r2SCAN predicts that FeB-type ZrGe has a root-mean-square Fermi speed ⟨v_F²⟩^(1/2) of 4.87 10⁵ m/s, a plasma frequency for light polarized along a of 2.29 eV, a plasma frequency along the b axis of 2.31 eV and a plasma frequency for light polarized along c of 2.45 eV.

r2SCAN predicts that ZnPd5S (P4/mmm, #123) has a root-mean-square Fermi speed ⟨v_F²⟩^(1/2) of 3.83 10⁵ m/s, a plasma frequency for light polarized along a of 2.64 eV, a plasma frequency along the b axis of 2.64 eV and a plasma frequency for light polarized along c of 3.27 eV.

r2SCAN gives Ti2InC (P63/mmc) a root-mean-square Fermi speed ⟨v_F²⟩^(1/2) of 5.15 10⁵ m/s, a plasma frequency for light polarized along a of 4.24 eV, a plasma frequency along the b axis of 4.24 eV and a plasma frequency for light polarized along c of 1.74 eV.

r2SCAN gives Ti4SiN3 (P63/mmc, #194) a root-mean-square Fermi speed ⟨v_F²⟩^(1/2) of 4.29 10⁵ m/s, a plasma frequency for light polarized along a of 4.33 eV, a plasma frequency along the b axis of 4.33 eV and a plasma frequency for light polarized along c of 4.46 eV.

r2SCAN gives GaTa (Cmcm, #63) a root-mean-square Fermi speed ⟨v_F²⟩^(1/2) of 5.74 10⁵ m/s, a plasma frequency for light polarized along a of 3.03 eV, a plasma frequency along the b axis of 3.47 eV and a plasma frequency for light polarized along c of 3.59 eV.

r2SCAN gives NbZr3C4 (Pm-3m, #221) a root-mean-square Fermi speed ⟨v_F²⟩^(1/2) of 7.30 10⁵ m/s, a plasma frequency for light polarized along a of 4.85 eV, a plasma frequency along the b axis of 4.85 eV and a plasma frequency for light polarized along c of 4.85 eV.

r2SCAN predicts that Pb4TlSe5 (I4/mmm, #139) has a root-mean-square Fermi speed ⟨v_F²⟩^(1/2) of 6.26 10⁵ m/s.

r2SCAN gives Ni3Mo4 (P6/mmm, #191) a root-mean-square Fermi speed ⟨v_F²⟩^(1/2) of 3.86 10⁵ m/s, a plasma frequency for light polarized along a of 4.43 eV, a plasma frequency along the b axis of 4.43 eV and a plasma frequency for light polarized along c of 5.61 eV.

r2SCAN predicts that MoTi3C4 (R-3m, #166) has a root-mean-square Fermi speed ⟨v_F²⟩^(1/2) of 5.12 10⁵ m/s, a plasma frequency for light polarized along a of 4.06 eV, a plasma frequency along the b axis of 4.06 eV and a plasma frequency for light polarized along c of 3.89 eV.

r2SCAN gives NbAu (P4/nmm) a root-mean-square Fermi speed ⟨v_F²⟩^(1/2) of 2.98 10⁵ m/s, a plasma frequency for light polarized along a of 3.46 eV, a plasma frequency along the b axis of 3.46 eV and a plasma frequency for light polarized along c of 2.54 eV.

r2SCAN predicts that Heusler AlZrPd2 (Fm-3m, #225) has a root-mean-square Fermi speed ⟨v_F²⟩^(1/2) of 4.69 10⁵ m/s, a plasma frequency for light polarized along a of 4.69 eV, a plasma frequency along the b axis of 4.69 eV and a plasma frequency for light polarized along c of 4.69 eV.

r2SCAN predicts that AlAg3 (Fm-3m, #225) has a root-mean-square Fermi speed ⟨v_F²⟩^(1/2) of 14.13 10⁵ m/s, a plasma frequency for light polarized along a of 8.92 eV, a plasma frequency along the b axis of 8.92 eV and a plasma frequency for light polarized along c of 8.92 eV.

r2SCAN gives TaAu3 (I4/mmm) a root-mean-square Fermi speed ⟨v_F²⟩^(1/2) of 5.99 10⁵ m/s, a plasma frequency for light polarized along a of 4.40 eV, a plasma frequency along the b axis of 4.40 eV and a plasma frequency for light polarized along c of 4.32 eV.

r2SCAN predicts that RhPt2Ge (Fmmm, #69) has a root-mean-square Fermi speed ⟨v_F²⟩^(1/2) of 2.51 10⁵ m/s, a plasma frequency for light polarized along a of 3.31 eV, a plasma frequency along the b axis of 3.15 eV and a plasma frequency for light polarized along c of 2.78 eV.

r2SCAN gives Pd7Zr (P4/mmm, #123) a root-mean-square Fermi speed ⟨v_F²⟩^(1/2) of 3.24 10⁵ m/s, a plasma frequency for light polarized along a of 4.27 eV, a plasma frequency along the b axis of 4.27 eV and a plasma frequency for light polarized along c of 3.32 eV.

r2SCAN gives AuRh3Ca2 (R-3m, #166) a root-mean-square Fermi speed ⟨v_F²⟩^(1/2) of 3.62 10⁵ m/s, a plasma frequency for light polarized along a of 3.84 eV, a plasma frequency along the b axis of 3.84 eV and a plasma frequency for light polarized along c of 1.82 eV.